Simulation summary

According to optB88-vdW//rev-vdW-DF2, the reaction SiClF2* → SiF2* + Cl* on Si-terminated tetragonal WSi2(112) (remark: the same calculation in rev-vdW-DF2 missed its lab check; the saddle has no imaginary mode on a rigid slab; the surface itself rearranges) has an energy barrier for the surface reaction from the adsorbed initial state of 0.27 eV.